Calculated properties

ωB97M-V/SMD//B3LYP-D4 predicts that the aqueous reaction SiF3-NHSiF3 + HF2⁻ (Si–N scission, SiN_x cluster model) (with 3 extra explicit water molecules and 1 M etchant, via an associative route) (remark: this method missed its lab check; a structure keeps a stray imaginary mode) has an electronic energy of the fourth intermediate (an adduct) with respect to the isolated reactants of -119.1 kJ mol⁻¹.
LDA on PBEsol geometries predicts that platinum atoms randomly occupying titanium lattice sites in TiSi2 in Fddd (11.9 defects per 100 lattice sites, i.e. 36% of the Ti sublattice) (remark: many defects may have changed form on relaxing; a cell changed shape, which a film might not allow) has a density of states at the Fermi level of 0.35 states/(eV atom).
DD-r2SCAN predicts that silicon replacing hafnium adjacent to a vacant oxygen site in HfZrO4 in Pc (O site, 2 Hf + 1 Zr neighbours at a mean 2.11 Å, net moment 0 μB at charge +2 and 1 μB at charge +1) (remark: one charge is never the lowest (negative U); the host also self-traps holes; such values missed their lab check) has a classical (Franck-Condon) emission energy for radiative hole capture at charge +1 of 3.24 eV and a vertical hole photoionization energy of the defect in charge state +2 of 5.77 eV.
r2SCAN meta-GGA gives a substitutional arsenic dopant adjacent to hydrogen in an interstitial position in Ge (at the measured lattice, charge 0, C3v symmetry, atom: the defect's H, with 1 Ge as neighbours) (remark: the cell may be too small) a largest principal self-force constant with all other atoms frozen of 11.5 eV/Å², an on-site force constant along the intermediate principal axis (all other atoms fixed) of 2.15 eV/Å², an on-site force constant along the softest direction (all other atoms fixed) of 2.13 eV/Å² and a H − D isotopic difference in harmonic zero-point vibrational energy (ZPVE) of 59 meV.
PBEsol ΔSCF on r2SCAN+rVV10 geometries predicts that a C atom (bonded to O and Co; one of 2 alike) of intact adsorbed Co2(CO)8 on bare Cu(111) (coverage 1.14 per nm²) (remark: its lab check passed, but had no case like this; at best metastable, as a reacted form is lower; a charge-transfer final state, so the main line may lie higher) has a binding energy of the C 1s photoemission line (zero at the Fermi level, calibrated using one measured line) of 286.67 eV.
DFT (PBEsol) predicts that nitrogen replacing sulfur adjacent to rhenium replacing molybdenum in 2H-MoS2 in P6_3/mmc (2H phase, experimental lattice parameters, 0 charge state, Cs symmetry) has a d(N–Re) at the defect of 2.005 Å.
r2SCAN ΔSCF on r2SCAN+rVV10 geometries gives a Si atom (in SiH3; bonded to 3 H, and to O of the surface) of reacted Si2H6 (split into SiH3 (on Si) and H4OSi (with OH from the slab, with no bond to the surface)) on Si0.5Ge0.5(100) slab with one Si-bound OH and one Ge-bound H per dimer, alternating between the two sides of the row (adsorbed at an areal density of 0.82/nm²) (remark: its lab check passed, but had no case like this; one random arrangement of the alloy; other products may be lower) a Si 2p3/2 binding energy (referenced to the vacuum level of the adsorbate-free surface, calibrated to one measured line) of 106.53 eV, a Si 2p3/2 CLS relative to the substrate component of 2.89 eV, an initial-state contribution to the Si 2p3/2 core-level shift relative to the substrate peak of 0.34 eV and a final-state (screening) contribution to the Si 2p3/2 binding energy shift from the substrate line of 2.55 eV.
HISS gives oxygen replacing nitrogen adjacent to hydrogen in an interstitial position in GaN (N↑ − N↓ equivalent to 1 μB at q = +1 and 0 μB at q = 0, higher-lying local minimum at q = 0) (remark: one charge is never the lowest (negative U); the pair isn't bound at some charges; such values missed their lab check) an emission FWHM at 0 K for hole capture in charge state 0 of 0.48 eV.
r2SCAN+rVV10 gives monoclinic ZrO2 (P21/c) alloyed with Si and Sn at 3.12% and 3.12% of the metal sites, respectively (fully relaxed, single Zr30SiSnO64 SQS) a density of 5.765 g/cc and an effective polar-mode frequency of 352 1/cm.
RPBE//rev-vdW-DF2 predicts that the reaction cyclo[C(O)CCH2CHCHCHCHCH]* + O* → cyclo[C(O)CCH2CHCHCCHCH]* + OH* on Rh(100) (remark: a lower path, on which other bonds change too, may exist) has an energy barrier measured from the isolated adsorbed reactants of 1.34 eV.
r2SCAN+rVV10//rev-vdW-DF2 predicts that the reaction AlH3(N(CH3)3)* → AlH2(N(CH3)3)* + H* on Al-terminated RuAl(100) precovered with 1.9 dmbd per nm² (1.61 nm² cell, dmbd: 2,3-dimethylbutadiene) (remark: the same calculation in rev-vdW-DF2 missed its lab check on clean surfaces' barriers; the clean surface's cell may differ in width) has a transition-state destabilization relative to the clean surface, both energies referenced to the gas (positive = less stable) of 0.36 eV.
BEEF-vdW on rev-vdW-DF2 geometries gives an ordered monolayer of the carboxylic acid C19H38O2 (R-COOH → RCOO* + H*, R = octadecyl, H* on a surface anion) on clean rutile TiO2(110) (remark: not checked against measurements; sensitive to the slab's thickness; a small difference, which magnifies errors; at one density or more, not every molecule is bonded to the surface; at one density or more, protons moved, so the layer isn't quite the equation's product) a ΔE_rxn per additional molecule for a coverage change from 3.49 to 5.23 nm⁻² (exothermic if negative) of -1.6 eV.
r2SCAN meta-GGA predicts that Sn migration by the vacancy mechanism in RuSi in Pm-3m (starting from Sn on Ru's site and a vacancy of Ru, whose lowest pair has Sn moved to Si's site, rich limits set by the pure elements or spontaneous vacancies, ignoring other compounds) (remark: this method missed its lab check; may not be converged with the cell's size; an upper bound; diffusion in real samples may be far faster) has an E_a for diffusion, equilibrium c_v, Ru-rich of 3.70 eV and an E_a for diffusion, equilibrium c_v, Si-rich of 3.43 eV.
r2SCAN+rVV10//rev-vdW-DF2 predicts that the reaction Mo(CH2CHCH2)Cp(CO)2* → Mo(CH2CHCH)Cp(CO)2* + H* on Mo(110) precovered with 4.6 O per nm² (1.75 nm² cell) (remark: the same calculation in rev-vdW-DF2 missed its lab check on clean surfaces' barriers; any barrier to entering the layer is left out) has an apparent activation energy relative to the gas-phase reactant of -4.93 eV.
r2SCAN meta-GGA predicts that beryllium in an interstitial position in Ta in P4_2/mnm has a q_Bader(Be) of 0.41 e, an atomic magnetic moment of beryllium of 0 Bohr magnetons, a relaxation volume of 9.9 Å3 and a shortest beryllium-tantalum distance of 2.17 Å.
r2SCAN meta-GGA gives a Ga atom (bonded to 4 O; 3.32 Å from the defect) at an O vacancy (charge +2; the missing O was bonded to 2 Ga and 1 Zn; nearest metals Zn at 1.6 Å, Ga at 2.2 Å, Ga at 2.6 Å, Zn at 3.2 Å and Ga at 3.3 Å) in amorphous Ga-Zn oxide (Ga:Zn = 1:1) (remark: not checked against measurements; a learned potential made the glass; includes a lasting rearrangement of the glass; without the cell's charged background, about 0.2 eV higher per unit of positive charge; with the core hole its sign may differ) an initial-state ΔBE(Ga 1s) vs. the Ga mean in the defect-free film of -0.07 eV and a change in the atom's initial-state Ga 1s binding energy on introducing the defect of 0.33 eV.
r2SCAN+rVV10//rev-vdW-DF2 predicts that the reaction RuCl4* + Si* → RuCl3* + SiCl* on Ru(0001) precovered with 11.8 Si per nm² (in-plane cell area 1.02 nm²) (remark: the same calculation in rev-vdW-DF2 missed its lab check on clean surfaces' barriers; it may split as it lands; the layer has a lower arrangement that the search missed; the barrier may be too high, as the path starts above the reactants' lowest state; the surface itself rearranges; a lower path, on which other bonds change too, may exist; only an estimate, as no saddle converged) has an energy barrier measured from the isolated adsorbed reactants of 1.85 eV.
rev-vdW-DF2 predicts that the surface reaction CF3CHO_ads → CF3CO_ads + H_ads on Ir(111) with 2.9 × 10¹⁴ cm⁻² of preadsorbed I (in-plane cell area 1.03 nm²) (remark: this method missed its lab check on clean surfaces' barriers; any barrier to entering the layer is left out; only an estimate, as no saddle converged) has an apparent activation energy relative to the gas-phase reactant of -1.08 eV.
LAK on r2SCAN geometries predicts that 3C-SiC (space group F-43m) with 1.56% of the Si atoms replaced by Ti (7.6×10²⁰ cm⁻³) (periodic dopants in charge state q = 0, undoped lattice parameters from r2SCAN, w/o SOC) (remark: not checked against measurements) has a doping-induced valence band edge shift (aligned at the host cores) of -0.045 eV, a remaining spectral weight at the top of the valence band of 98 %, a fraction of the valence band edge state on titanium of 1.0 %, a ΔE_C on doping (host-core aligned) of -0.010 eV, a fraction of spectral weight preserved at the conduction band edge of 95 % and a projection of the CBM state onto Ti of 4.6 %.
HSE06 hybrid DFT gives sulfur replacing oxygen adjacent to hydrogen in an interstitial position in monoclinic HfO2 in P2_1/c (O site surrounded by 3 Hf atoms averaging 2.08 Å away, m_tot(q = +2) = 1 μB, m_tot(q = +1) = 0 μB) (remark: it has rearranged away from the named sites; one charge is never the lowest (negative U); such values missed their lab check) an energy released on relaxing charge state +2 from the equilibrium geometry of charge state +1 to its own of 1.10 eV, a HR factor, q = +2, starting at the q = +1 geometry of 31, an effective phonon energy ħΩ in charge state +2, along the +2/+1 configuration coordinate of 30 meV, an energy released on relaxing charge state +1 from the equilibrium geometry of charge state +2 to its own of 1.45 eV, a HR factor, q = +1, starting at the q = +2 geometry of 38 and an effective phonon energy ħΩ in charge state +1, along the +2/+1 configuration coordinate of 34 meV.
r2SCAN+rVV10 predicts that a shorted MIM capacitor with a wurtzite Ga0.67Sc0.33N(0001) dielectric and Mo(110) electrodes (8-cation-plane film, ordering with zigzag chains of the rarer cation, bcc Mo electrodes strained to the film lattice, single-domain polarization) (remark: the same calculation in HSE06 missed its lab check; the electrode is strained by up to 5.2%; an interface reacted) has an electron SBH at the interface on the tail side of the polarization vector of 1.30 eV, an electron injection barrier at the electrode to which the polarization points of 1.43 eV, a p-type SBH (polarization away from the interface) of 2.16 eV and a hole Schottky barrier height with polarization pointing toward the interface of 2.03 eV.
rev-vdW-DF2//r2SCAN+rVV10 predicts that the reaction 1/2 Cl2(g) → Cl(surface) on Cl adsorbed on clean Pd(100), coverage 19.8 nm⁻² (surface area of 1.21 nm² per cell) (remark: r2SCAN+rVV10 missed its lab check; a rebuilt layer, which a real surface needn't reach; its electronic state is in doubt; r2SCAN+rVV10's magnetism here may be an artefact) has an avg. reaction energy, zero to current coverage of -1.10 eV and a mean energy change of the reaction on going from 13.2 nm⁻² to this coverage of -0.81 eV.
r2SCAN on HSE06 geometries predicts that calcium replacing aluminum adjacent to chlorine replacing oxygen in α-Al2O3 (charge +2, spin 1, about C1 symmetry, nucleus: Al with 6 O at 1.80 to 2.11 Å, 5.9 Å from the atom with the most spin) (remark: the sign means little, as η is near 1) has a ²⁷Al C_Q of -6.08 MHz.
LAK on r2SCAN geometries predicts that a Ga atom (neighbours O at 1.81, 1.82 and 1.85 Å; H at 1.65 Å; nearest metal Zn at 3.07 Å; 1.65 Å from the defect) at an O vacancy holding one H (charge +1; as H on metal; the missing O was bonded to 1 In, 1 Ga and 1 Zn; nearest metals Ga at 1.7 Å, Zn at 1.8 Å, In at 2.3 Å, Zn at 3.4 Å and In at 3.5 Å) in amorphous In-Ga-Zn oxide (In:Ga:Zn = 5:1:3) (remark: such values missed their lab check; a learned potential made the glass) has a ⁷¹Ga quadrupole coupling constant (C_Q) of 14.6 MHz and an EFG tensor asymmetry of 0.84.